Simulation summary

SevenNet-l3i5 (machine-learned potential) run on InB2N3 (P3m1) finished: lowest q = 0 optical phonon frequency ν_opt (minus sign if imaginary) = 48.56 cm^-1
r2SCAN+rVV10 run on MgSnP2O8 (C2/m) finished: mean atomic volume = 11.2 Å³ per atom
GW (G0W0 from r2SCAN) run on Cs₂NaGaCl₆ (Fm3̄m, no. 225) finished: calculated band gap = 5.81 eV
r2SCAN meta-GGA run on Pb3S2Se (I4/mmm) finished: directional harmonic mean hole mass ⟨1/m_h*⟩⁻¹ = 0.149 m₀
MACE-MPA-0 (machine-learned potential) run on Pd4AuAl (P-1) finished: mean atomic volume = 15.5 Å³ per atom
GGA-PBEsol run on In5P3As2 (R3m) finished: single-crystal elastic constant C44 = 25.97 GPa, Poisson's ratio (Hill) = 0.293, empirically predicted hardness H_V = 4.470 GPa, longitudinal wave velocity of the polycrystalline aggregate = 4.445 km/s, speed of sound (shear waves, polycrystal) = 2.404 km/s, θ_D^el = 268.0 K
GGA-PBEsol run on Si₄C₃Ge (P4̄3m, no. 215), 3 GPa finished: mean atomic volume = 12.4 Å³ per atom
r2SCAN meta-GGA run on Al₃InS₄Se₂ (Cm, no. 8) finished: ΔE_f = -1.07 eV atom⁻¹
vdW-DF-cx run on Ti₃Sn (Pm3̄m, no. 221) (remark: without LO-TO splitting) finished: highest Γ-point phonon frequency = 246 cm^-1
BEEF-vdW run on paramontroseite VO₂, +1.8% [001]/[100] shear strain finished: total magnetic moment per atom = 0.33 Bohr magnetons per atom
SCAN run on WIr₂Ni (I4/mmm, no. 139) finished: average DOS within approximately ±0.2 eV of the Fermi level = 0.886 states/eV per atom, mean carrier speed at the Fermi energy = 3.614 10⁵ m/s
PET-MAD-S 1.6 (machine-learned potential) run on Y₆AlGaSe₄ (C2/m, no. 12) finished: isotropic shear modulus μ (Hill approximation) = 44.36 GPa, E_Hill = 110.5 GPa, highest Gamma-point phonon wavenumber of the calculated cell = 295.3 cm^-1, energy relative to the composition-weighted average of Y₃GaSe₂ and Y₃AlSe₂ in their Immm forms = 2.151 meV/atom, Poisson's ratio (Hill) = 0.246, longitudinal wave velocity of the polycrystalline aggregate = 5.050 km/s